Computed values

a rearranged form of fluorinated α-Al2O3(1-102), with terminal F and bridging F, after adsorbing 3.3 HF per nm², 1.22 nm² cell by r2SCAN+rVV10 (remark: a rebuilt layer, which a real surface needn't reach) => pre-modification mean Bader charge of surface Al that becomes bonded to 1 added F 2.60 e, Q_Bader (mean, after modification) of surface Al bonded to 1 added F 2.62 e, mean bond length before surface modification of the Al–F and Al–O backbonds that stay unbroken (surface Al that binds 1 of the added F atoms) 1.798 Å, average length of intact back bonds to F and O after modification, for surface Al bonded to 1 added F 1.877 Å
fluorinated (110) face of rutile-phase GeO2 with, per square nanometer, 5.6 terminal and 5.6 bridging fluorine atoms and an additional 3.7 adsorbed HF, in-plane supercell area: 1.07 nm2 by r2SCAN+rVV10 (remark: a rebuilt layer, which a real surface needn't reach; sensitive to the slab's thickness) => ⟨q_Bader⟩ before modification, lifted surface Ge bonded to 1 added F 2.65 e, mean q_Bader(Ge) after modification, lifted surface Ge bonded to 1 added F atoms 2.70 e, mean length of the intact back bonds to F, O before the modification (lifted surface Ge bonded to 1 F of the added atoms) 1.872 Å, mean length of the intact back bonds to F, O after the modification (lifted surface Ge bonded to 1 F of the added atoms) 1.896 Å
O adsorbed on clean Ir(111), coverage 1.3 nm⁻², in-plane supercell area: 0.76 nm2 by r2SCAN+rVV10 => pre-modification mean Bader charge of surface Ir that becomes bonded to 1 added O -0.07 e, Q_Bader (mean, after modification) of surface Ir bonded to 1 added O 0.20 e, average initial length of the Ir–Ir back bonds left unbroken by the modification, for surface Ir atoms that bond to 1 added O 2.699 Å, average length of the unbroken Ir–Ir back bonds after surface modification, for surface Ir atoms with 1 added O attached 2.730 Å
HCl-dosed m-WO3(001), initially clean, at an uptake of 1.8 HCl nm⁻², in-plane supercell area: 1.08 nm2 by r2SCAN+rVV10 => pre-modification mean Bader charge of surface O that becomes bonded to 2 added H -0.79 e, Q_Bader (mean, after modification) of surface O bonded to 2 added H -1.22 e
germanium (111), monolayer hydrogen-terminated (one H per top Ge atom), after 4.8 H per nm² are replaced by chlorine, in-plane supercell area: 1.25 nm2 by r2SCAN+rVV10 => pre-modification mean Bader charge of surface Ge that becomes bonded to 1 added Cl 0.31 e, Q_Bader (mean, after modification) of surface Ge bonded to 1 added Cl 0.49 e, average initial length of the Ge–Ge back bonds left unbroken by the modification, for surface Ge atoms that bond to 1 added Cl 2.438 Å, average length of the unbroken Ge–Ge back bonds after surface modification, for surface Ge atoms with 1 added Cl attached 2.438 Å
bare 2×2-reconstructed Si(111) containing adatoms and rest atoms, following iodine adsorption to 7.8 × 10¹⁴ cm⁻², in-plane supercell area: 1.53 nm2 by r2SCAN+rVV10 (remark: a rebuilt layer, which a real surface needn't reach) => pre-modification mean Bader charge of surface Si that becomes bonded to 1 added I 0.02 e, Q_Bader (mean, after modification) of surface Si bonded to 1 added I 0.44 e, average initial length of the Si–Si back bonds left unbroken by the modification, for surface Si atoms that bond to 1 added I 2.394 Å, average length of the unbroken Si–Si back bonds after surface modification, for surface Si atoms with 1 added I attached 2.358 Å